Computed values

With DD-PBE0 on HSE06 geometries, we obtain for a complex of a substitutional nitrogen impurity and a substitutional gold impurity in Si (elemental silicon) (charge -1, spin 1/2, about Cs symmetry, nucleus: Si with 4 Si at 2.36 to 2.37 Å, 5.9 Å from the atom with the most spin, mean of 2 alike) (remark: the isotropic part lacks core polarization) an isotropic part of the ²⁹Si hyperfine tensor of -31.5 MHz and an anisotropic ²⁹Si hyperfine constant b (A∥ = a + 2b) of -4.01 MHz.